Calculated properties

The (1 0 0) face of CsO2Cl in Cmcm (film thickness 6.5 Å) was studied in HSE06 hybrid DFT, where its ionization potential (IP) equals 5.68 eV.

A neutral V_{Ti} center in Ti2FeRh5B2 in P4/mbm (40-atom supercell, referenced to the pure elements) was studied in DFT (PBEsol), where its ΔE_f equals 3.19 eV.

Within PBEsol+DMFT, Zr4GaCo in I422 is found to have a computed E_g of 0.00 eV.

A Sn_{Ni} center in Ni3N in P6322 (substituted fraction x = 1/18) was studied in r2SCAN meta-GGA, where its ΔE_sub equals 1.66 eV.

Within DFT (PBEsol), Br substituting for I (site 2 of 2) in Rb2InBiI6 in R3 (1 in 24) is found to have a ΔE_sub of -0.35 eV.

A neutral V_{Nb} center in TiNb2Ge6 in C222 (36-atom supercell, referenced to the pure elements) was studied in PET-OMAD-S (machine-learned potential), where its ΔE_f equals 3.09 eV.

Within rev-vdW-DF2, a Fe_{W} center (site 2 of 2) in NbW2MoS8 in Pmm2 (substituted fraction x = 1/4) is found to have a cell parameter a of 3.209 angstrom, a lattice constant b of 12.06 angstrom, a c of 5.559 angstrom, a mean dopant-site bond length (CN = 6) of 2.344 angstrom and a change in cell volume per atom of -1.154 %.

Within DFT-LDA, a Cu_{Zn} center in La2Rh3Zn in R-3m (substituted fraction x = 1/4) (remark: doubtful: it includes the strain energy of another functional's geometry) is found to have a ΔE_sub of 0.60 eV.

Within r2SCAN meta-GGA, a S_{Se} center in RbPt2Se3 in R-3m (substituted fraction x = 1/12) is found to have a cell parameter a of 7.389 angstrom, a c of 20.42 angstrom, a mean dopant-site bond length (CN = 3) of 2.374 angstrom and a change in cell volume per atom of -0.900 %.

Within DFT (PBEsol), a neutral Mg_{Sn} center (site 1 of 2) in Mg5AgSn4 in P4/mmm (40-atom supercell, referenced to the pure elements) (remark: doubtful) is found to have a ΔE_f of 0.14 eV.

ZnCuAl4O8 in F-43m was studied in AM05 (remark: doubtful: it includes the strain energy of another functional's geometry), where its ΔH_f equals -2.37 eV/atom.

A Co_{Ga} center in InGaZnO4 in R3m (substituted fraction x = 1/4) was studied in r2SCAN meta-GGA (remark: doubtful), where its ΔE_sub equals 2.67 eV.

Within r²SCAN+rVV10, NbW3S3Se5 in Pm is found to have a cell parameter a of 5.698 angstrom, a lattice constant b of 3.294 angstrom and a c of 12.83 angstrom.

Within MACE-MPA-0 (machine-learned potential), O substituting for S in TiS in P-6m2 (1 in 18) is found to have a ΔE_sub of -0.54 eV.

Within HSE06 hybrid DFT, the (10-11) face of NiCu2Sn4 in R-3m (film thickness 10.8 Å) is found to have an average DOS within approximately ±0.2 eV of the Fermi level of 0.303 states/eV per atom.

Within r2SCAN meta-GGA, MgHgZn3Te5 in R3m is found to have a cell parameter a of 4.434 angstrom and a c of 54.51 angstrom.

Within DFT (PBEsol), a neutral Al-on-Cr antisite in AgCr4AlS8 in F-43m (28-atom cell) (remark: not the ground state) is found to have a total spin moment per cell of 21 μB and a maximum local spin moment of 2.749 μB.

Sc2SiGeO7 in Imma was studied in LAK, where its photon energy at which the absorption coefficient reaches 10 μm⁻¹ equals 5.356 eV, its spectral reflectance at 589 nm equals 11.73 %, its n at 589 nm equals 2.042, its extinction coefficient at 589 nm equals 0.000, its n at 193 nm equals 2.456 and its extinction coefficient at 193 nm equals 0.924.

The (010) surface of Bi3TeSe3 in P21/m (10.1 Å film) was studied in HSE06 hybrid DFT, where its computed E_g equals 0.00 eV.

ordered Hf0.2Zr0.8N in I4/mmm was studied in r2SCAN meta-GGA, where its cell parameter a equals 3.232 angstrom and its c equals 22.88 angstrom.

La10ZnAgPb6 in P-31m was studied in HSE06 hybrid DFT, where its mean atomic volume equals 32.5 Å³ per atom.

Within r²SCAN+SOC, TiV2WN2 in Imm2 is found to have a ΔH_f of -0.88 eV/atom.

Within HSE12, In5Ga2P7 in R3m is found to have a computed largest energy gap near the Fermi level of 1.683 eV and a computed energy gap between occupied and unoccupied states of 1.683 eV.

Within r2SCAN meta-GGA, an Ag_{Pt} center (site 1 of 3) in Ba2Pt4Ga3Sb in C222 (substituted fraction x = 1/12) is found to have a cell parameter a of 6.512 angstrom, a lattice constant b of 6.602 angstrom, a c of 10.20 angstrom, a mean dopant-site bond length (CN = 4) of 2.701 angstrom and a change in cell volume per atom of 0.852 %.